formula  system  functional  remark  a_iso for ⁶⁹Ga [MHz]  ⁶⁹Ga hyperfine tensor eigenvalue closest to zero [MHz]  ⁶⁹Ga hyperfine coupling Ayy (intermediate-magnitude principal value) [MHz]  ⁶⁹Ga HFC tensor principal value of greatest magnitude [MHz]
amorphous In-Ga-Zn-O (In:Ga:Zn = 1:1:4)  Ga atom (neighbours O at 1.82, 1.84 and 1.88 Å; nearest metal Zn at 2.64 Å; 2.6 Å from the defect) with the most spin in its sphere at an O vacancy holding one H (charge 0; as H on metal; the missing O was bonded to 2 Ga and 2 Zn; nearest metals Ga at 1.8 Å, Zn at 1.8 Å, Zn at 2.5 Å, Ga at 2.6 Å and Zn at 3.3 Å)  LAK on r²SCAN geometries  not checked against measurements; a learned potential made the glass; it may ionize in a larger cell; the isotropic part lacks core polarization; this form is never the stable one in HSE06  1503  1434  1436  1640
amorphous Ga₂O₃ (a-Ga₂O₃)  Ga atom (neighbours O at 1.83, 1.85, 1.85 and 1.88 Å; nearest metal Ga at 2.82 Å; 5.21 Å from the defect) at an O vacancy holding one H (charge 0; as H on metal; the missing O was bonded to 3 Ga; nearest metals Ga at 1.8 Å, Ga at 2.3 Å, Ga at 2.8 Å, Ga at 3.1 Å and Ga at 3.6 Å)  HSE06 on r²SCAN geometries  not checked against measurements; a learned potential made the glass; this method's Ga and In couplings were 30 to 70% too small in two measured radicals; the isotropic part lacks core polarization; this form is never the stable one in HSE06  39.6  35.7  36.1  46.9
amorphous ternary oxide containing indium and gallium in a mole ratio of 1 to 5  Ga atom (neighbours O at 1.84, 1.87, 1.87, 1.87 and 2.25 Å; nearest metal Ga at 2.90 Å; 5.66 Å from the defect) at an O vacancy holding one H (charge 0; as H on metal; the missing O was bonded to 4 Ga; nearest metals Ga at 1.9 Å, Ga at 2.1 Å, Ga at 2.5 Å, Ga at 2.5 Å and Ga at 2.6 Å)  r2SCAN  not checked against measurements; a learned potential made the glass; it may ionize in a larger cell; this method's Ga and In couplings were 30 to 70% too small in two measured radicals; the isotropic part lacks core polarization; this form is never the stable one in HSE06  128  124  124  134
amorphous ternary oxide containing gallium and zinc in a mole ratio of 5 to 1  Ga atom (neighbours O at 1.79, 1.79 and 1.83 Å; nearest metal Ga at 2.73 Å; 1.98 Å from the defect) at an O vacancy with one H 2.2 Å away (charge 0; as H on metal; the missing O was bonded to 2 Ga and 1 Zn; the metals nearest to the vacant site are Ga at 1.8 Å, Ga at 2.0 Å, Zn at 2.4 Å, Ga at 3.1 Å and Ga at 3.1 Å)  r2SCAN  not checked against measurements; a learned potential made the glass; this method's Ga and In couplings were 30 to 70% too small in two measured radicals; the isotropic part lacks core polarization; this form is never the stable one in HSE06  515  456  459  630
amorphous In-Ga oxide (In:Ga = 1:2)  Ga atom (neighbours O at 1.82, 1.84, 1.85 and 1.86 Å; nearest metal Ga at 2.97 Å; 6.5 Å from the defect) at an O vacancy holding one H (charge 0; as H on metal; the missing O was bonded to 2 In and 2 Ga; nearest metals Ga at 1.7 Å, Ga at 2.3 Å, In at 2.4 Å, In at 2.6 Å and Ga at 3.6 Å)  LAK on r²SCAN geometries  not checked against measurements; a learned potential made the glass; it may ionize in a larger cell; the isotropic part lacks core polarization; this form is never the stable one in HSE06  165  159  160  176
amorphous In-Ga-Zn-O (In:Ga:Zn = 1:2:1)  Ga atom (neighbours O at 1.83, 1.88 and 1.94 Å; nearest metal Zn at 2.96 Å; 1.9 Å from the defect) with the most spin in its sphere at an O vacancy (charge +1; the missing O was bonded to 3 Ga; nearest metals Ga at 1.8 Å, Ga at 1.9 Å, Ga at 2.2 Å, Zn at 2.8 Å and Ga at 3.5 Å)  HSE06 on r²SCAN geometries  not checked against measurements; a learned potential made the glass; this method's Ga and In couplings were 30 to 70% too small in two measured radicals; the isotropic part lacks core polarization; this form is never the stable one in HSE06  2663  2580  2583  2825
reduced-density amorphous InGaZnO₄ (ρ = 4.75 g cm⁻³)  Ga atom (neighbours O at 1.83, 1.84, 1.89 and 1.92 Å; nearest metal In at 3.09 Å; 4.25 Å from the defect) at an O vacancy with one H 4.1 Å away (charge 0; as H on metal; the missing O was bonded to 1 In and 2 Ga; the metals nearest to the vacant site are In at 1.7 Å, Ga at 2.3 Å, Zn at 2.3 Å, Zn at 3.8 Å and Ga at 3.8 Å)  LAK on r²SCAN geometries  not checked against measurements; a learned potential made the glass; the isotropic part lacks core polarization; this form is never the stable one in HSE06  45.1  42.1  42.4  50.8
amorphous In-Ga-Zn oxide (In:Ga:Zn = 3:1:1)  Ga atom (neighbours O at 1.85, 1.85 and 2.03 Å; nearest metal In at 3.17 Å; 3.23 Å from the defect) with the most spin in its sphere at an O vacancy holding one H (charge 0; as H on metal; the missing O was bonded to 2 In and 2 Zn; nearest metals Zn at 1.8 Å, In at 2.1 Å, Zn at 2.5 Å, In at 2.5 Å and Zn at 3.7 Å)  r2SCAN  not checked against measurements; a learned potential made the glass; it may ionize in a larger cell; this method's Ga and In couplings were 30 to 70% too small in two measured radicals; the isotropic part lacks core polarization; this form is never the stable one in HSE06  3606  3531  3532  3754
amorphous In-Ga-Zn oxide (In:Ga:Zn = 1:4:1)  Ga atom (neighbours O at 1.83, 1.87, 1.88 and 1.90 Å; nearest metal In at 3.11 Å; 6.9 Å from the defect) at an O vacancy holding one H (charge 0; as H on metal; the missing O was bonded to 1 In and 2 Ga; nearest metals Ga at 1.7 Å, Ga at 2.1 Å, In at 3.0 Å, Ga at 3.2 Å and Ga at 3.3 Å)  LAK on r²SCAN geometries  not checked against measurements; a learned potential made the glass; it may ionize in a larger cell; the isotropic part lacks core polarization; this form is never the stable one in HSE06  111  108  109  117